## bare Cu(111), surface Cu atom (bonded to 9 Cu, and to O of the adsorbate; 0.1 Å above the adsorbate-free surface's top heavy atom; one of 4 alike) beside intact adsorbed O2, coverage 1.14 per nm²
r2SCAN ΔSCF on r2SCAN+rVV10 geometries results
Cu 2p3/2 core-level binding energy relative to EF (calibrated against one experimental peak): 932.34 eV
Cu 2p3/2 BE shift from the substrate signal: -0.46 eV
initial-state component of the Cu 2p3/2 binding energy shift with respect to the substrate line: -0.46 eV
screening component of the substrate-referenced copper 2p3/2 binding-energy shift: 0.00 eV

## perovskite NdGaO3, stress-free, space group Pnma, pseudocubic axes a ≤ b ≤ c
LDA results
remark: not checked against measurements
average inter-octahedral bond angle at the shared anions: 153.3 °
maximum absolute deviation of the lattice angles α, β, γ from 90°: 1.1 °

## amorphous 10:1:1 indium-gallium-zinc oxide, O atom (bonded to 4 In at 2.12 to 2.30 Å) (the higher in coupling of 2 such), quenched sample no. 4, free of defects
LAK on r2SCAN geometries results
remark: such values missed their lab check; a learned potential made the glass; the sign means little, as η is near 1
C_Q(¹⁷O): 2.33 MHz

## InGaZnO4 (P2/m, #10), (Li_Zn + Sn_In) complex, cation-ordered supercell, global-minimum configuration found per charge state
DD-r2SCAN results
remark: the pair may not be bound; the supercell may bias an open shell's anisotropy; not checked against measurements
lowest principal value of the force dipole tensor at defect charge q = +1, Fermi level at the top of the valence band (positive when it dilates the crystal): -3.4 eV
intermediate principal double-force moment of the defect (elastic dipole, positive = expansive), charge +1, Fermi level at the top of the valence band: -2.7 eV
P1 in the +1 charge state for EF = Ev (elastic dipole principal values ordered P1 ≥ P2 ≥ P3, positive for dilatation of the crystal): 1.7 eV

## alpha-Al2O3 (R-3c), interstitial Ir, net spin 0 μB at charge +3 and 1 μB at charge +2, in a metastable form at charge +2
DD-r2SCAN results
remark: the same atoms are lower as another defect; such values missed their lab check
vertical emission energy for radiative electron capture at charge state +3: 2.61 eV
E_abs for electron photoemission to the conduction band from q = +2 (vertical): 6.57 eV
Eem for hole capture at q = +2 (vertical, if radiative): 3.58 eV
E_opt (vertical), hole photoionization to the valence band from charge +3: 7.54 eV

## amorphous WO3 with 4.1 × 10¹⁴ OH/cm² (model of W native oxide), reaction O-H* + Ru(EtCp)(NC4H4) → O-Ru(EtCp)* + pyrrole (Ru(EtCp)(NC4H4) = (ethylcyclopentadienyl)(pyrrolyl)ruthenium), lateral cell area 1.46 nm², under 10 Pa of gas
transition-state theory on HSE06-D3(BJ)//r2SCAN+rVV10 results
remark: r2SCAN+rVV10 missed its lab check on sticking probabilities; one patch of a glass that a learned potential made
log10(r_net / s⁻¹) per site at 150 °C, competing reactions neglected: 3.9
log10(r_net / s⁻¹) per site at 250 °C, competing reactions neglected: 4.2
log10(r_net / s⁻¹) per site at 350 °C, competing reactions neglected: 4.1
log10(r_net / s⁻¹) per site at 450 °C, competing reactions neglected: 4.0

## O(2×1)/Mo(110) with threefold-hollow adsorption at θ_O = 0.5, C atom (in C4H10Ga; bonded to 2 H, C and Ga; one of 2 alike) of reacted GaEt3 (split into C4H10Ga (on O) and C2H5 (on Mo)), θ = 0.89 nm⁻²
RPBE ΔSCF on r2SCAN+rVV10 geometries results
remark: not checked against measurements; other products may be lower
core-level C 1s binding-energy shift (relative to C bonded to 2 H, C and Ga in gaseous GaEt3, after adding the adsorbate-free surface's work function): -0.47 eV

## densified a-SiO2, reaction Si-O + H2O → Si-OH + H-O of one molecule with one Si-O bond, one typical site, d(Si–O) = 1.61 Å, ∠Si–O–Si = 143°, attacked Si coordination 4 O, leaving O coordination 2 Si, molecule not yet present
r2SCAN+rVV10 results
remark: the glass is a bond-switching model
net atomic charge on the attacked Si (Bader): 3.28 e
Bader charge on the leaving O atom: -1.63 e

## amorphous ternary oxide containing gallium and zinc in a mole ratio of 1 to 2, Ga atom (with a share of the trapped electrons; neighbours O at 1.85, 1.91 and 1.99 Å; nearest metal Ga at 2.42 Å; 1.72 Å from the defect) at an O vacancy (charge 0; the missing O was bonded to 2 Ga and 2 Zn; nearest metals Ga at 1.6 Å, Ga at 1.7 Å, Zn at 2.6 Å, Zn at 2.8 Å and Zn at 3.3 Å)
LAK on r2SCAN geometries results
remark: such values missed their lab check; a learned potential made the glass; includes a lasting rearrangement of the glass
⁷¹Ga NMR quadrupolar coupling parameter C_Q: -30.5 MHz
ηQ: 0.44

## 2H-MoS2 (P63/mmc, #194), O_S defect, 2H polytype, at the measured lattice, charge 0, atom: Mo with 1 O at 2.07 Å and 5 S at 2.39 to 2.41 Å, 2.1 Å from the defect
r2SCAN ΔSCF results
remark: such values missed their lab check, which had only other elements
ΔEB(Mo 3d) relative to the perfect crystal: 0.24 eV
initial-state contribution to the Mo 3d core-level shift relative to the perfect crystal: 0.25 eV
final-state contribution to the Mo 3d core-level shift relative to the perfect crystal: -0.01 eV

## the gas-phase reaction [InBr]2 → 2 InBr
a collision-limit estimate on CCSD(T)//PBE0-D3(BJ) results
remark: not checked against measurements
log10 of an upper bound on the high-pressure rate constant in s⁻¹ at 200 °C: 7.1
log10 of an upper bound on the high-pressure rate constant in s⁻¹ at 300 °C: 8.8
log10 of an upper bound on the high-pressure rate constant in s⁻¹ at 400 °C: 9.9

## amorphous 1:1:4 indium-gallium-zinc oxide, Zn atom (bonded to 3 O and 1 H; to 4 O without the defect; 1.73 Å from the defect) at an O vacancy holding one H (charge +1; as H on metal; the missing O was bonded to 1 Ga and 2 Zn; nearest metals Ga at 1.7 Å, Zn at 1.9 Å, Zn at 2.9 Å, Ga at 3.4 Å and Zn at 3.4 Å)
r2SCAN results
remark: such values missed their lab check; a learned potential made the glass
C_Q(⁶⁷Zn): -14.9 MHz
ηQ: 0.50

## amorphous ternary oxide containing gallium and zinc in a mole ratio of 5 to 1, O atom (bonded to 3 Ga; 2.17 Å from the defect) at an O vacancy (charge +2; the missing O was bonded to 3 Ga and 1 Zn; nearest metals Ga at 2.1 Å, Ga at 2.3 Å, Ga at 2.8 Å, Zn at 2.9 Å and Ga at 3.1 Å)
LAK on r2SCAN geometries results
remark: such values missed their lab check; a learned potential made the glass; includes a lasting rearrangement of the glass
C_Q(¹⁷O): 4.66 MHz

## gaseous Rh(NH2)2⁻, triplet, anion of: diamidorhodium
ωB97X-D3(BJ) results
remark: a ground state's spin is unsure
net atomic charge of rhodium in the Hirshfeld scheme: -0.10 e
charge on each amido ligand (Hirshfeld): -0.45 e
unpaired spin population on rhodium from Hirshfeld analysis: 1.74
spin population per NH2 ligand (Hirshfeld): 0.13

## rutile SnO2 (P42/mnm, #136), Ga_Sn defect, charge state 0, total spin 1/2, approximate point group C2v
r2SCAN on HSE06 geometries results
total spin population on the Ga atoms: -0.01 electrons
total spin population on the O atoms: 1.03 electrons
total spin population on the Sn atoms: -0.03 electrons

## one Ru atom on free-standing pristine monolayer GaS
r2SCAN+rVV10 results
remark: this method missed its lab check; the highest hop lies on one face, not in the crossing
ΔETS for atom permeation, referenced to the gas-phase atom: -1.46 eV
saddle-point energy for Ru permeation through the sheet, relative to bulk Ru: 5.21 eV

## θ-CuAl2 (I4/mcm), Au on Al's site
r2SCAN results
remark: not checked against measurements
lowest principal elastic dipole moment (positive sign: defect expands the lattice): -2.1 eV
intermediate principal elastic dipole component (sign convention: positive = expansive): 1.0 eV
largest principal value of the elastic dipole tensor (positive for lattice expansion): 3.6 eV

## wurtzite AlN with B on 16.7% of the cation sites, (0001) film at +3% biaxial strain, one quasi-random Al40B8N48 cell, uniform polarization reversal through the layered hexagonal structure
r2SCAN results
remark: the same calculation in r2SCAN+rVV10 missed its lab check; real films switch at far lower fields
intrinsic coercive field from the maximum slope of the switching path, forward: 30.4 MV/cm
homogeneous-switching coercive field from the path's steepest slope, backward: 27.8 MV/cm

## H-occupied O vacancy in amorphous Ga-Zn oxide with Ga:Zn = 2:1, 24 sampled electron trap sites, EF at the CBM
HISS results
remark: a learned potential made the glass; not checked against measurements
site fraction with stable q = -1: 58 %
site fraction with stable q = +1: 42 %

## non-centrosymmetric Pca2_1 polymorph of bulk Hf0.5Zr0.5O2, ordered alloy, at +1% biaxial strain in its (111) plane
HSE06 on r2SCAN+rVV10 geometries results
remark: not checked against measurements
calculated band gap: 5.73 eV

## gaseous (N,N'-diisopropylacetamidinato)copper dimer ([Cu(iPr-amd)]2), Cu atom (bonded to 2 N; one of 2 alike), isolated molecule
PBEsol ΔSCF on r2SCAN+rVV10 geometries results
remark: its lab check passed, but lacked some of these elements; its calibration, in a metal, may not carry over; less sure for a transition metal in a compound
EB(Cu 2p3/2) (E_vac = 0, calibrated to one experimental line): 937.57 eV

## one Ir atom on free-standing monolayer 1T-HfS2 with two S vacancies, one in each face and as close as they can be, where it lands
r2SCAN+rVV10 results
remark: this method missed its lab check
perpendicular distance from the mid-plane of the sheet: 1.53 angstrom

## H in an interstitial position at the (131) twin GB of C54 TiSi2, 0.73 nm² of boundary area per solute atom, cell axes in order of increasing length a, b, c
PBEsol results
remark: not checked against measurements
segregation energy for the energetically preferred site, interstitial solute in bulk TiSi2 as reference (negative = stable segregation): -0.31 eV

## clean (111) surface of iridium, C atom (in C5H5; bonded to H and 2 C, and to Ir of the surface; C-C 1.43 to 1.49 Å, C-surface Ir 2.18 Å; one of 4 alike) of the adsorbed product of the step RuCp2 → Ru(C5H5)* + C5H5*, θ = 0.98 nm⁻²
PBEsol ΔSCF on r2SCAN+rVV10 geometries results
remark: its lab check passed, but had no case like this; the product may have lower forms
C 1s core-level binding energy relative to EF (calibrated against one experimental peak): 284.42 eV